As2Se3 (C2/m), O on Se's site, on the 4i site with 3 As neighbours at a mean 2.64 Å | hybrid DFT (HSE06) (remark: a lower state may be missing; this method missed its lab check) | transition level ε(2-/0) measured from the VBM: 0.67 eV | transition level ε(2-/0) measured down from the CBM: 0.35 eV
AlN (aluminum nitride), vacancy-Y pair ($\mathrm{V_{Al}}$–$\mathrm{Y_{Al}}$), μ$_{tot}$(q = -2) = 1 μB, μ$_{tot}$(q = -3) = 0 μB, q = -3 in a metastable atomic configuration | DD-r²SCAN (remark: from an extrapolated curve; such barriers missed their lab check, and real ones can be far lower) | classical h⁺ capture barrier (CCD curve crossing, q$_{initial}$ = -3): 2.07 eV
amorphous SiO$_{2}$ surface with OH at an areal density of 4.1 nm⁻², C atom (in a molecule with no bond to the surface; bonded to 3 H and C) of intact adsorbed SiMe3(OEt), 0.69 nm⁻² coverage | PBEsol ΔSCF on r²SCAN+rVV10 geometries (remark: its lab check passed, but had no case like this; one small patch, and a learned potential made the glass; the surface is metastable, as it has a lower form) | BE(C 1s) relative to E$_{vac}$ of the surface prior to adsorption (single-line experimental calibration): 290.26 eV
Cl adatom on clean m-WO$_{3}$(001), adsorbate density 0.92 nm^-2 | r²SCAN+rVV10 | adsorption-induced deformation energy of the surface: 0.23 eV | interaction energy of the strained adsorbate and surface in the distortion/interaction analysis: -0.90 eV | nonlocal vdW term of the adsorption energy: -0.18 eV | adsorption-induced change in zero-point energy: 0.03 eV | top harmonic vibrational wavenumber of the adsorbate: 257 cm^-1
otherwise clean Si(001)-2×1 with one C atom replacing the atom at the nearest equivalent top site not bonded to the site, reaction H* + H* → H2(g) (recombinative desorption) at neighbouring atoms of two dimers in one row (Si-H and Si-H), 2.36 nm² surface cell | r²SCAN+rVV10 (remark: a bare dimer is flat rather than buckled in some state) | R(H-H) in the transition-state geometry, new bond: 0.83 Å | R(Si-H) in the transition-state geometry, shorter of the two bonds broken: 2.15 Å | TS bond length of the longer of the two Si–H bonds that are cleaved: 2.16 Å | lower-bound estimate of the transition structure's imaginary frequency: 270 cm^-1
α-Al2O3 (R-3c), interstitial Fe, charge +2, no free-carrier scattering, 1e20 defects/cm³ | r²SCAN + T-matrix and Boltzmann transport (remark: this method missed its lab check on dopants that give free carriers; the defect's scattering is probably a little low) | in-plane (⊥ c) lattice thermal conductivity at 300 K: 30.7 W/m·K | lattice thermal conductivity along the c axis at 300 K: 32.0 W/m·K
decomposition of adsorbed SiH$_{2}$N(C(CH$_{3}$)(NCH$_{3}$))(CH$_{3}$) to adsorbed Me-amd and SiH$_{2}$ on Ni-terminated δ-phase Ni$_{2}$Si(100) (lattice parameters b < a < c), Me-amd: N,N'-dimethylacetamidinate | rev-vdW-DF2 (remark: not checked against measurements) | reaction energy at infinite separation of the adsorbed species: 0.31 eV
the reaction Al(CH3)F2* → AlF2* + CH3* on Al/Ni-terminated NiAl(110) | r²SCAN+rVV10//rev-vdW-DF2 (remark: this method puts whole depositions too far uphill) | reaction energy at infinite separation of the adsorbed species: 0.54 eV
amorphous-phase InGaZnO$_{4}$, O atom (bonded to 2 In and 1 Ga; 2.81 Å from the defect) at an O vacancy (charge 0; the missing O was bonded to 1 In, 2 Ga and 1 Zn; nearest metals Ga at 1.5 Å, Ga at 1.7 Å, Zn at 2.2 Å, In at 2.4 Å and Ga at 3.5 Å) | HSE06 on r²SCAN geometries (remark: such values missed their lab check; a learned potential made the glass) | ¹⁷O quadrupole coupling C_Q (eQV_zz/h): 4.75 MHz
monoclinic HfO2 (P21/c), interstitial W, charge -1, spin 1/2, about C1 symmetry, nucleus: O with 4 Hf at 2.15 to 2.26 Å, 3.03 Å from the atom with the most spin | hybrid DFT (HSE06) | a$_{iso}$(¹⁷O): -43.4 MHz | ¹⁷O anisotropic hfi parameter (A∥ − a)/2: -6.60 MHz | ¹⁷O nuclear quadrupole coupling e²Qq/h: -0.62 MHz | η$_{Q}$: 0.46 | Voronoi spin population of the atom: 0.070 electrons | site-projected net spin of s character (PAW sphere): 0.005 electrons
clean Ag(111) single-crystal surface, ordered monolayer of the carboxylic acid C13H26O2 (R-COOH → RCOO* + ½ H2, R = dodecyl), areal density 3.97 nm⁻², 2-molecule supercell | optB88-vdW on rev-vdW-DF2 geometries (remark: not checked against measurements; noisy by about 0.05 eV) | work function of the surface without the monolayer: 4.81 eV
gaseous Al(acac)3, name: tris(acetylacetonato)aluminium | PBE0-D3(BJ)//ωB97X-D3(BJ) (remark: not checked against measurements) | ionization energy without geometry relaxation: 7.68 eV | adiabatic IE: 7.52 eV | EA (adiabatic): 0.10 eV | VDE (anion): 0.53 eV